Compound; Space group; Method; Magnetic moment [μB per atom]
orthorhombic InLiZn; No. 51; r²SCAN; 0.0
low leucite (AlKO6Si2); -; r2SCAN+rVV10; 0.0
tetragonal Fe2PtRh; No. 139; r²SCAN; 0.0
zircon-type HfO4Si; -; HSE; 0.0
hexagonal Rh4Si6Th; No. 187; r²SCAN; 0.0
rhombohedral KNa2Nb2O4; No. 166; GGA-PBEsol; 0.0
jadeite-type NaAlGe2O6; C2/c; r²SCAN; 0.0
hexagonal CsLuO2; No. 186; r²SCAN; 0.0
Sr3SiO; R-3c; HSE; 0.0
orthorhombic MgSnSr; No. 62; r2SCAN+rVV10; 0.0
orthorhombic AgBaCu3S3; No. 63; r²SCAN; 0.0
CaIn8; Fmmm; r²SCAN; 0.0
hexagonal AuNbS2; No. 194; r²SCAN; 0.0
cubic Cu4NbPd; No. 216; GGA-PBE; 0.0
tetragonal Al2CaGe2Zn4; No. 123; r²SCAN; 0.0
tetragonal N2Sr; No. 139; r2SCAN+rVV10; 0.0
tetragonal O5Ta2; No. 82; GGA-PBEsol; 0.0
monoclinic NbS6Ti; No. 6; r2SCAN+D4; 0.0
monoclinic B2BaMgO5; No. 5; r²SCAN; 0.0
monoclinic GaTe; C2/m; r2SCAN+rVV10; 0.0
In3Nb2MoS6; P-62m; rev-vdW-DF2; 0.0
tetragonal CdSe4SnTl2; No. 121; r2SCAN+rVV10; 0.0
tetragonal NbTa2; No. 139; r²SCAN; 0.0
rhombohedral CaGa2P2; No. 166; GGA-PBE; 0.0